Calculated properties

Within r2SCAN+U+rVV10, Cs3Fe2Cl9 in P-3m1 is found to have a ρ of 3.58 g/cm3 and a decomposition energy ΔE_d (compound minus competing phases) of 29 meV atom⁻¹. hexagonal TaNb2C3 in P63/mmc, No. 194 was studied in DFT (r2SCAN), where its formation energy per atom equals -0.59 eV atom⁻¹.